DFT results

| Compound | Space group | System | Method | Remark | Result |
|---|---|---|---|---|---|
| Hf2ZrSnO8 | I-42m | - | DFT-PBE | doubtful: the cell and its end members may not have kept one structure | energy of mixing ΔE_mix (reference states: Hf3ZrO8 and ZrSn3O8, both in space group I-42m) -5.591 meV atom⁻¹ |
| tetragonal Mg7La | P4/mmm | neutral Mg vacancy (VMg) (site 2 of 4), under +2% of biaxial strain in the (001) plane, 64-atom cell | DFT-PBE | - | mean density of states in a window of roughly ±0.4 eV centred on E_F 0.564 states/eV per atom |
| rock salt TiC(001) slab | - | 8.6 Å film | DFT-r2SCAN | - | mean density of states in a window of roughly ±0.2 eV centred on E_F 0.141 states/eV per atom |
| TaSi3C2Ge2 | P3m1 | - | DFT-PBEsol | - | lattice constant a 3.368 Å; lattice constant c 12.65 Å; theoretical density 5.805 g/cm3; nearest-neighbor distance averaged over all atoms 2.039 Å; minimum interatomic distance 1.844 Å |
| tetragonal BaMnGe(100) slab | P4/nmm | 7.9 Å film | DFT-PBE | doubtful: this method may have relaxed the cell to another structure than the given one | E_vac − E_F 2.4 eV |
| TiNiSi4 | R-3m | (11-20) surface, 7.3 Å film | RPBE | - | mean density of states in a window of roughly ±0.2 eV centred on E_F 0.475 states/eV per atom |
| Sn2S3Se | Cm | - | PBE+D3(BJ) | doubtful | directionally averaged hole effective mass (harmonic mean) 0.766 m_e |
| tetragonal ordered Hf2.5Zr0.5SiO8 | I-4m2 | - | DFT-PBEsol | - | calculated energy gap 4.0 eV |
| tetragonal ordered In0.8Ga0.2Sb | I-4m2 | - | MACE-MPA-0 (machine-learned potential) | - | volume 35 Å³/atom |
| Ga2AlP2Sb | P3m1 | (11-20) surface, 4.0 Å film | DFT-PBEsol | - | electron affinity 3.7 eV |
| monoclinic PbSeO3 | P21/m | two-dimensional (2D) nanosheet, 3 layers | r2SCAN+rVV10 | - | electron affinity 2.5 eV |
| trigonal Ge3Si2C3 | P3m1 | - | DFT-PBE | - | mean density of states in a window of roughly ±0.4 eV centred on E_F 0.121 states/eV per atom |